Calculated properties

Calculations on nitrogen on the aluminum site in wurtzite AlN (P63mc, no. 186) (charge -1, spin 1/2, about Cs symmetry, nucleus: N with 2 N at 1.45 Å, part of the defect and with the most spin) with r2SCAN on HSE06 geometries (remark: in a test radical the isotropic part was over 25% off the all-electron value) yield a ¹⁴N isotropic hyperfine coupling constant of 74.0 MHz and a dipolar hyperfine coupling T of ¹⁴N (A∥ = A_iso + 2T) of 37.5 MHz.
Calculations on the reaction SiHI3* → SiHI2* + I* on Si-terminated NbSi2(10-12) with harmonic transition-state theory on r2SCAN+rVV10//rev-vdW-DF2 (remark: the same calculation in rev-vdW-DF2 missed its lab check on barriers; the barrier may be too low, as DFT didn't follow the whole path) yield a log10 kb (s⁻¹ per site, unit coverages) at 300 °C of 6.8 and a reactive sticking coefficient at 300 °C (log10) of 0.0.
Calculations on a Ga atom (bonded to 5 O at 1.90 to 2.00 Å) in amorphous oxide of Ga and Zn in the atomic ratio 5:1 (defect-free, quenched sample 1) with DFT (r2SCAN) (remark: such values missed their lab check; a learned potential made the glass; the sign means little, as η is near 1) yield a nuclear quadrupole coupling constant C_Q of ⁷¹Ga of -15.6 MHz and a quadrupolar asymmetry parameter ηQ of 0.97.
Calculations on the etch step *AlCl + *Cl → AlCl2(g) (the Al is an adatom, and takes Cl from the terrace) on Al(111) bearing 5.4 terrace Cl per nm² (1.10 nm² cell) with r2SCAN+rVV10 (remark: the saddle may be that of another motion) yield an interatomic Al-Cl distance in the activated complex (bond made by the reaction) of 3.68 angstrom, an Al-Cl distance at the transition state, a bond that the reaction breaks, shorter of two of 2.30 angstrom, an Al–Cl distance at the saddle point, longer of two bonds broken by the reaction of 2.67 angstrom and a lower bound for the TS imaginary mode (magnitude) of 30 1/cm.
Calculations on gaseous BiMe2(OEt) with PBE0-D3(BJ) yield a Bi-C bond distance, center to ligand of 2.249 angstrom, a Bi-O bond distance, center to ligand of 2.078 angstrom, an IAO charge on the central Bi of 1.00 e and a q(Bi) of the central atom from Bader analysis of 1.25 e.
With ωB97M-V//ωB97X-D3(BJ), we obtain for the gas-phase dissociation GaHMeCl⁺ → GaHCl⁺ + CH3 (remark: not checked against measurements) a D(0 K) of 0.91 eV.
With scalar-relativistic CCSD(T), we obtain for an isolated neutral O–S atom pair (lowest electronic state found, head-on collision, by centre-of-mass energy) (remark: not checked against measurements) a closest-approach distance at 1000 eV of 0.3301 angstrom and a closest-approach distance at 3000 eV of 0.1997 angstrom.
With ωB97M-V//ωB97X-D3(BJ), we obtain for the gas-phase dissociation IrMeF2⁺ → IrF2⁺ + CH3 (remark: not checked against measurements) a D(0 K) of 3.20 eV.
Calculations on an ordered monolayer of the carboxylic acid C13H23F3O2 (R-COOH → RCOO* + ½ H2, R = 12,12,12-trifluorododecyl) on pristine Ru(0001) (3.97 molecules per nm², 1 per cell) with optB88-vdW on rev-vdW-DF2 geometries (remark: this kind of calculation missed its lab check; such changes were mostly too negative; noisy by about 0.05 eV) yield a work function shift ΔΦ on coating of -0.55 eV.
Calculations on a Zn atom (bonded to 4 O at 1.94 to 2.02 Å) (the higher in coupling of 2 such) in non-crystalline In–Ga–Zn oxide with [In]:[Ga]:[Zn] = 1:3:6 (defect-free, quenched sample 3) with LAK on r2SCAN geometries (remark: such values missed their lab check; a learned potential made the glass) yield a nuclear quadrupole coupling constant C_Q of ⁶⁷Zn of -16.0 MHz.
With scalar-relativistic r2SCAN, we obtain for an isolated pair of neutral In and Tl atoms (lowest electronic state found, classical scattering by the repulsive part of the potential, In striking Tl at rest, by laboratory energy) (remark: not checked against measurements) a nuclear stopping cross section at 156 eV of 422 eV Å², a nuclear stopping cross section at 469 eV of 838 eV Å², a nuclear stopping cross section at 1562 eV of 1610 eV Å² and a nuclear stopping cross section at 4685 eV of 2710 eV Å².
Calculations on the initial uptake of RuO4 after the inhibitor trichloro(propyl)silane (100 Pa; a full layer wherever it stays) on adsorbate-free Cu(111) against model SiOCH (methylated a-SiO2, 2.8 Si-bound CH3 and 1.4 OH per square nanometre) (precursor at 10 Pa) with transition-state theory on optB88-vdW//r2SCAN+rVV10 (no better than guessing on published processes) (remark: r2SCAN+rVV10 missed its lab check on sticking probabilities; first steps on ideal surfaces, not a film's selectivity; one patch of a glass that a learned potential made; the slab may have a lower form; this approach missed its lab check on selectivity; uptake on Cu(111) is rough; uptake on SiOCH may be too low) yield a log10 of the Cu(111)/SiOCH uptake rate ratio at 150 °C of 12.0, a log10 of the Cu(111)/SiOCH uptake rate ratio at 250 °C of 10.5 and a log10 of the Cu(111)/SiOCH uptake rate ratio at 350 °C of 9.5.
Calculations on the gas-phase reaction NCCHO → HCN + CO with ωB97M(2)//PBE0-D3(BJ) (remark: the same calculation in ωB97M-V missed its lab check on main-group barriers) yield a ΔH‡(298 K), single step of 270.1 kJ/mol.
Calculations on the bond scission of adsorbed C2H5 that gives C2H4* and H* on platinum (111) with optB88-vdW//rev-vdW-DF2 (remark: the same calculation in rev-vdW-DF2 missed its lab check) yield an energy barrier for the surface reaction from the adsorbed initial state of 0.73 eV.
Calculations on a surface Ga atom (bonded to 3 N, and to O of the adsorbate; 0.1 Å below the adsorbate-free surface's top heavy atom) beside reacted MoO2Cl2 (split into ClMoO2 (on Ga and N) and Cl (on Ga)) on clean GaN(10-10) slab (coverage 1.01 per nm²) with PBEsol ΔSCF on r2SCAN+rVV10 geometries (remark: its lab check passed, but had no case like this; other products may be lower) yield a Ga 2p3/2 relative binding energy (substrate line set to zero) of 0.23 eV.
With DFT (r2SCAN), we obtain for the 96 O atoms in amorphous InGaZnO4 (a-InGaZnO4) (defect-free, quenched sample 8) (remark: such values missed their lab check; a learned potential made the glass) a site-averaged absolute value of C_Q for ¹⁷O (all O sites) of 3.61 MHz, a mean absolute ¹⁷O C_Q of the 48 OM3 sites (M = metal) of 4.60 MHz and a mean absolute ¹⁷O C_Q of the 47 OM4 sites (M = metal) of 2.55 MHz.
Calculations on the reaction of the OH⁻ ion with SiH(GeH3)2-H (a cluster model of SiGe) in water that breaks the Si-H bond (3 further explicit waters, etchant at 1 mol/L, associative path) with ωB97M-V/SMD//B3LYP-D4 (remark: this method missed its lab check) yield a Gibbs free energy of association of the separated reactants into the reactant complex at 25 °C of 31.4 kJ/mol, a free energy of the Si–O bond-forming transition state TS1 relative to the isolated reactants at 25 °C of 53.3 kJ/mol, a Gibbs energy change from the separated reactants to the first intermediate (adduct) at 25 °C of 23.6 kJ/mol, a Gibbs free energy change ΔG on going from the separated reactants to the second TS (Si–H scission) at 25 °C of 71.3 kJ/mol, a relative Gibbs energy ΔG of INT2 (bond cleaved, incoming group bound to the central atom, 25 °C, separated reactants as zero) of 60.0 kJ/mol and a Gibbs free energy change from the separated reactants to the product complex at 25 °C of -58.2 kJ/mol.
Calculations on the reaction H* + H* → H2(g) (recombinative desorption) at neighbouring atoms of two dimers in one row (Si-H and Si-H) on otherwise clean 2×1-reconstructed Si(001) under an in-plane strain of −3.0% (2.22 nm² cell) with transition-state theory on HSE06-D3(BJ)//r2SCAN+rVV10 (remark: r2SCAN+rVV10 missed its lab check on barriers; a state with two lone dangling bonds may have a lower, spin-polarized form) yield a common logarithm of the reaction rate constant over the barrier (s⁻¹) at T = 400 °C of -0.8, a common logarithm of the reaction rate constant over the barrier (s⁻¹) at T = 600 °C of 2.4, a common logarithm of the reaction rate constant over the barrier (s⁻¹) at T = 800 °C of 4.5 and a common logarithm of the reaction rate constant over the barrier (s⁻¹) at T = 1000 °C of 5.9.
With hybrid DFT (HSE06), we obtain for an iridium dopant on a silicon site in alpha-quartz SiO2 (P3221, no. 154) (net spin 0 μB at charge +1 and 1 μB at charge 0, in a metastable form at charge 0) (remark: such energies were too low in their lab check) an Eem for electron capture at q = +1 (vertical, if radiative) of 3.82 eV, a vertical excitation energy from the defect level to the CBM, initial charge state 0 of 6.56 eV, a vertical optical emission energy, defect to valence band, charge 0 before capture of 1.26 eV and a vertical photoionisation energy for hole release from charge state +1 of 4.01 eV.
With PBEsol ΔSCF on r2SCAN+rVV10 geometries, we obtain for a Pt atom (bonded to 8 C) of gaseous trimethyl(methylcyclopentadienyl)platinum (Pt(MeCp)Me3) (isolated molecule) (remark: its lab check passed, but lacked some of these elements; its calibration, in a metal, may not carry over; less sure for a transition metal in a compound) a binding energy Eb of the platinum 4f7/2 level with respect to the vacuum level on a scale anchored to one measured peak of 78.70 eV.
Calculations on an isolated pair of neutral V and Zn atoms (lowest electronic state found, relative to the separate atoms) with scalar-relativistic MP2 (remark: not checked against measurements) yield a two-body interaction energy at 0.25 Å separation of 7528.7 eV, a two-body interaction energy at 0.3 Å separation of 4864.1 eV, a two-body interaction energy at 0.35 Å separation of 3322.4 eV, a two-body interaction energy at 0.4 Å separation of 2370.7 eV, a two-body interaction energy at 0.45 Å separation of 1662.7 eV and a two-body interaction energy at 0.5 Å separation of 1168.1 eV.
With ωB97M-V//ωB97X-D3(BJ), we obtain for gaseous GeH3(SiH3) (name: (silyl)germane) (remark: not checked against measurements; the ion is at best metastable) an adiabatic electron affinity of -0.43 eV and an anion vertical detachment energy of 0.89 eV.
With LC-ωPBE-D3(BJ)/SMD//B3LYP-D4, we obtain for Ge-H bond oxidation by H2O2 in water (SiGe cluster model Ge(SiH3)2F-H) (3 further explicit waters, etchant at 1 mol/L, a second alternative to the lowest path found, multistep oxidation) (remark: this method missed its lab check; rough, as a constrained structure stands in for a saddle; a closed shell was kept, though an open one is lower; ωB97M-V's barriers for Ge and SiGe are far above those from measured etch rates) a maximum Gibbs energy rise from the reactants or any minimum to a later transition state at 25 °C of 196.2 kJ/mol.
With r2SCAN-D4//ωB97X-D3(BJ), we obtain for the fragmentation of YO into yttrium and oxygen atoms in the vapor phase (remark: not checked against measurements; an atom's spin-orbit lowering may be too small) a bond dissociation energy at 0 K of 7.37 eV.